compound & space group & case & method & remark & result \\
\hline
Ge5Si7 & P3m1 & -2% uniaxial strain along [1-100] & PET-OMAD-S (machine-learned potential) & - & total energy per atom referenced to zero strain 3.164 meV atom⁻¹; σ_uniaxial (tensile > 0) -2.437 GPa \\
willemite-II Si3N4 & I-43d & under uniaxial strain of +1% in the [111] direction & PET-OMAD-S (machine-learned potential) & - & total energy per atom referenced to zero strain 1.423 meV atom⁻¹; σ_uniaxial (tensile > 0) 4.749 GPa \\
CuPt-type Ga2AsSb & - & under uniaxial strain of -2% in the [1-100] direction & MACE-MPA-0 (machine-learned potential) & - & total energy per atom referenced to zero strain 2.307 meV atom⁻¹; σ_uniaxial (tensile > 0) -1.368 GPa \\
InGa3As4 & Cm & +0.8% (100) biaxial strain & rSCAN & - & total energy per atom referenced to zero strain 1.432 meV atom⁻¹; mean in-plane stress (negative in compression) 1.207 GPa \\
In3Ga2AlN6 & P3m1 & +1.5% [11-20]/[1-100] shear strain & PET-OMat-S (machine-learned potential) & - & total energy per atom referenced to zero strain 0.739 meV atom⁻¹; shear stress 1.139 GPa \\
In2GaAlO6 & Cm & +1.2% uniaxial strain along [100] & PBE & - & total energy per atom referenced to zero strain 0.433 meV atom⁻¹; σ_uniaxial (tensile > 0) 1.107 GPa \\
Ni6GeSi & P4/mmm & -3% biaxial strain in the (001) plane & PBE & - & total energy per atom referenced to zero strain 20.77 meV atom⁻¹; mean in-plane stress (negative in compression) -10.58 GPa \\
Sn2S3Se & P3m1 & +1% (0001) biaxial strain & PET-OMat-S+D3(BJ) (machine-learned potential) & - & total energy per atom referenced to zero strain 1.777 meV atom⁻¹; mean in-plane stress (negative in compression) 1.174 GPa \\
B20 MnSi & - & -1.5% (001) biaxial strain & PET-OMat-S (machine-learned potential) & - & total energy per atom referenced to zero strain 6.042 meV atom⁻¹; mean in-plane stress (negative in compression) -5.691 GPa \\
Al2NP & R3m & -1.2% (0001) biaxial strain & PBEsol & - & total energy per atom referenced to zero strain 3.036 meV atom⁻¹; mean in-plane stress (negative in compression) -2.825 GPa \\
spinel Co3O4 & - & +4.5% (001) biaxial strain & RPBE & doubtful & total energy per atom referenced to zero strain 16.16 meV atom⁻¹; mean in-plane stress (negative in compression) 6.723 GPa \\
InGaPAs & R3m & +1% (0001) biaxial strain & PBE & - & total energy per atom referenced to zero strain 1.919 meV atom⁻¹; mean in-plane stress (negative in compression) 1.270 GPa \\
CoNi3Si8 & P4/mmm & +2% biaxial strain in (001), no Poisson relaxation & PET-OMAD-S (machine-learned potential) & - & total energy per atom referenced to zero strain 10.80 meV atom⁻¹; mean in-plane stress (negative in compression) 6.373 GPa \\
PdS2 & Pbca & -0.8% (001) biaxial strain & PBE+D3(BJ) & - & total energy per atom referenced to zero strain 1.260 meV atom⁻¹; mean in-plane stress (negative in compression) -1.452 GPa \\
WSe2 & - & sheet, under an in-plane biaxial strain of +2% & MACE-MPA-0+D3(BJ) (machine-learned potential) & - & total energy per atom referenced to zero strain 10.43 meV atom⁻¹; mean in-plane stress (σxx + σyy)/2 (negative in compression) 2.578 N/m \\
SnSiGe2 & Cm & +2% biaxial strain in (001), no Poisson relaxation & GFN1-xTB (tight binding) & - & total energy per atom referenced to zero strain 9.675 meV atom⁻¹; mean in-plane stress (negative in compression) 2.938 GPa \\